First-principles data

When the W<sub>Au</sub> defect in cubic gold dialuminide (space group Fm-3m) is calculated with r2SCAN meta-GGA, the Bader charge of W is -4.34 e, the magnetic moment of W is 0 μB, the relaxation volume is 6.4 Å³ and the shortest W-Al distance is 2.59 Å.